Calculated properties

[DFT (r2SCAN)] Zr2B2N in P-6m2, #187: shear modulus = 188.3 GPa, Young's modulus = 452 GPa
[DFT (r2SCAN)] Re5Tc4Ge in Amm2: shear modulus = 116 GPa, Young's modulus = 311 GPa
[r2SCAN+rVV10] RbLa2C6O6N6Cl in P63/m, #176: shear modulus = 27 GPa, Young's modulus = 70 GPa
[DFT (r2SCAN)] Na2SnRuO6 in P21/c, #14: shear modulus = 82 GPa, Young's modulus = 205 GPa
[DFT (r2SCAN)] Mg3MoN4 in C2, #5: shear modulus = 114 GPa, Young's modulus = 275 GPa
[r2SCAN+U] Cu4FeTiO6 in Cm, #8: shear modulus = 37 GPa, Young's modulus = 101 GPa
[DFT (r2SCAN)] CoNi5Al2 in Amm2, #38: shear modulus = 83 GPa, Young's modulus = 218 GPa
[r2SCAN+rVV10] Bi2CdSe4 in R-3m, #166: shear modulus = 20.3 GPa, Young's modulus = 51.8 GPa
[DFT (r2SCAN)] ScBe4C2N in R-3m, #166: shear modulus = 163 GPa, Young's modulus = 380 GPa
[r2SCAN+rVV10] Sc2O2(SeO3) in P-1, #2, spin polarization neglected: shear modulus = 38.8 GPa, Young's modulus = 92.7 GPa
[r2SCAN+U] Cu3Os4O12 in Im-3, #204: shear modulus = 99 GPa, Young's modulus = 262 GPa
[r2SCAN+rVV10] CdGa2SnSb4 in I-4: shear modulus = 26 GPa, Young's modulus = 67 GPa
[DFT (r2SCAN)] Ra2RhO5 in Pnma, #62: shear modulus = 42 GPa, Young's modulus = 107 GPa
[r2SCAN+U] GaV2O4 in I41/amd, #141: shear modulus = 73 GPa, Young's modulus = 195 GPa
[r2SCAN+rVV10] CsCl-type HfOs: shear modulus = 135 GPa, Young's modulus = 341 GPa
[DFT (r2SCAN)] MgScHfTiO6 in R3, #146: shear modulus = 84 GPa, Young's modulus = 218 GPa
[r2SCAN+rVV10] KCuS in P63/mmc, #194: shear modulus = 31 GPa, Young's modulus = 78 GPa
[DFT (PBEsol)] L10 NiPd in P4/mmm, #123: shear modulus = 83 GPa, Young's modulus = 219 GPa
[DFT (PBEsol)] Ni4SbAs3 in Cmcm: shear modulus = 50 GPa, Young's modulus = 135 GPa
[DFT (r2SCAN)] Co7Si in Im-3m: shear modulus = 101 GPa, Young's modulus = 261 GPa
[DFT (r2SCAN)] TiTa3N4 in Pm-3m: shear modulus = 153 GPa, Young's modulus = 399 GPa
[DFT (r2SCAN)] Ti2Co3RhIn2 in Pn-3m, #224: shear modulus = 79 GPa, Young's modulus = 204 GPa
[DFT (r2SCAN)] ZrNbGe in I4/mmm, #139: shear modulus = 68 GPa, Young's modulus = 177 GPa
[DFT (r2SCAN)] V3MnC2 in Pc, #7: shear modulus = 120 GPa, Young's modulus = 302 GPa
[DFT (r2SCAN)] TaNiSn in F-43m, #216: shear modulus = 76 GPa, Young's modulus = 197 GPa
[DFT (PBEsol)] Sr7Ni2Pd15 in P-3m1, #164: shear modulus = 40 GPa, Young's modulus = 105 GPa
[r2SCAN+U] LiNiMnRuO6 in R3, #146: shear modulus = 81 GPa, Young's modulus = 206 GPa
[DFT (r2SCAN)] VMoP2 in P-6m2, #187: shear modulus = 133 GPa, Young's modulus = 327 GPa
[DFT (r2SCAN)] Cs3PdPb4 in Pmmn, #59: shear modulus = 5 GPa, Young's modulus = 13 GPa
[DFT (r2SCAN)] CaFe3O4 in I-42m: shear modulus = 35 GPa, Young's modulus = 97 GPa
[DFT (r2SCAN)] Mn3Ni24Ge4Sb in Pm-3m, #221: shear modulus = 91 GPa, Young's modulus = 237 GPa
[DFT (r2SCAN)] Nb8Fe7IrSb8 in R3m, #160: shear modulus = 61 GPa, Young's modulus = 160 GPa